amorphous InGaO_x (In/Ga = 2/1), Ga atom (bonded to 4 O; 2.92 Å from the defect) at an O vacancy holding one H (charge -1; as H on metal; the missing O was bonded to 2 In and 2 Ga; nearest metals In at 1.9 Å, Ga at 1.9 Å, Ga at 2.1 Å, In at 2.6 Å and Ga at 3.5 Å) by HSE06 on r²SCAN geometries (remark: such values missed their lab check; a learned potential made the glass; metals trap two of the electrons, and in HSE06 such forms are almost never as stable as charge +1) => gallium-71 quadrupolar coupling C_Q 22.0 MHz
amorphous In-Ga-Zn oxide (In:Ga:Zn = 1:4:1), Ga atom (bonded to 5 O at 1.87 to 2.06 Å), defect-free, quenched sample 5 by r²SCAN with semicore states (remark: such values missed their lab check; a learned potential made the glass) => gallium-71 quadrupolar coupling C_Q 22.0 MHz
amorphous oxide with a metal composition of In:Ga:Zn = 2:1:2, Ga atom (bonded to 4 O; 3.81 Å from the defect) at an O vacancy with one H 2.1 Å away (charge -1; as H on metal; the missing O was bonded to 3 In and 1 Zn; the metals nearest to the vacant site are Zn at 1.7 Å, In at 1.7 Å, In at 2.1 Å, In at 2.6 Å and Zn at 3.6 Å) by r2SCAN (remark: such values missed their lab check; a learned potential made the glass; it may ionize in a larger cell; metals trap two of the electrons, and in HSE06 such forms are almost never as stable as charge +1) => gallium-71 quadrupolar coupling C_Q -15.9 MHz, electric field gradient asymmetry parameter 0.85
amorphous In-Ga-Zn oxide (In:Ga:Zn = 2:3:1), Ga atom (bonded to 5 O at 1.85 to 2.23 Å), defect-free, quenched sample 6 by r²SCAN with semicore states (remark: such values missed their lab check; a learned potential made the glass) => gallium-71 quadrupolar coupling C_Q -22.4 MHz